Formula  Space group  Case  Theory  Remark  Result
TiTa₂NbC₄  P4mm  substitutional zirconium impurity at the tantalum site (Zr_Ta) (site 1 of 2), 1 in 8  HSE06  -  DOS within ~0.4 eV of EF 0.257 states/eV per atom
La₃Y₂ScTe₆  C2/m  neutral scandium antisite on the lanthanum site (Sc_La) (site 1 of 2), 36-atom cell  r2SCAN  -  DOS within ~0.4 eV of EF 0.719 states/eV per atom
Bi₂Te₃SeCl₈  P1  -  r²SCAN+D3(BJ)  -  theoretical band-gap energy 1.25 eV
NbMo₂(001) surface  I4/mmm  9.5 Å film  PET-OMat-S (machine-learned potential)  -  surface energy σ 3.50 J/m^2
Cd4ZnSSe4  R3m  (11-20) surface, 6.3 Å film  HISS  -  VBM depth below vacuum 6.54 eV
CaHg  -  slab model of the (110) surface, about 10 Å thick, with Zn for the outermost Hg  PBEsol  -  WF 3.13 eV
RuFeRhGa(110) surface  F4̄3m  4.2 Å film  PBEsol  -  magnetic moment 0.85 μB per atom
Ga₉NAs₈  P31m  neutral hydrogen interstitial (Hᵢ), 36-atom cell  HSE06  doubtful  total spin moment per cell 0.500 μ_B; largest single-site spin moment (m_max) 0.129 μ_B
Sr₃Ta₄O₁₂  Im3̄  substitutional zirconium impurity at the strontium site (Zr_Sr), 1 in 6  r2SCAN  -  DOS within ~0.4 eV of EF 0.275 states/eV per atom
Y₃CuZnAg  I4/mmm  -  HSEsol  -  theoretical band-gap energy 0.00 eV
HfTiAs  I4/mmm  -  LDA  -  DOS within ~0.4 eV of EF 0.572 states/eV per atom
V₄Co₃Ru  Im3̄m  -  HSE06  -  formation energy -0.32 eV per atom
Al₃PAs₂(100) surface  I4̄m2  4.0 Å film  LDA  -  VBM depth below vacuum 5.87 eV
VZrCN(112̄0) surface  R3̄m  7.7 Å film  PBEsol  -  WF 3.24 eV
HfNb₂CN₂  I4mm  -  PET-OMat-S (machine-learned potential)  without LO-TO splitting  ω_max(Γ) 631 cm⁻¹
KNa₄I₅  Immm  substitutional cesium impurity at the potassium site (Cs_K), 1 in 5  PBEsol  -  theoretical largest gap near EF 3.491 eV; theoretical energy of the lowest unoccupied state relative to the highest occupied state 3.491 eV
CaMgIn  Pnma  -  HSE06  doubtful: it includes the strain energy of another functional's geometry  formation energy -0.36 eV per atom
Ga4TeSeS2  Pm  -  PET-OMat-S+D3(BJ) (machine-learned potential)  -  lowest q = 0 optical phonon frequency ν_opt (minus sign if imaginary) 54.68 cm⁻¹
RuPtNi₂  I4̄m2  -  HSE06  -  theoretical band-gap energy 0.00 eV
Mg₂YAu  Cmcm  -  PET-OMAD-S (machine-learned potential)  -  formation energy -0.52 eV per atom
Sr₃CaAl₈  R3m  substitutional barium impurity at the strontium site (Ba_Sr) (next to 12 Al, 3 Ca and 1 Sr), 1 in 12  HSE06  doubtful  ΔE_sub 0.20 eV
rubidium difluoroiodate  Pca2₁  neutral fluorine-site vacancy (V_F) (3-fold site), 24-atom cell  LDA  doubtful  theoretical largest gap near EF 1.732 eV
2H-niobium disulfide  P6₃/mmc  substitutional manganese impurity at the niobium site (Mn_Nb), 1 in 8  r²SCAN+rVV10  -  largest single-site spin moment (m_max) 2.615 μ_B
Ga₆PSb₅  Pm  substitutional silicon impurity at the gallium site (Si_Ga) (site 2 of 6), 1 in 12  HSE06  -  DOS within ~0.4 eV of EF 0.063 states/eV per atom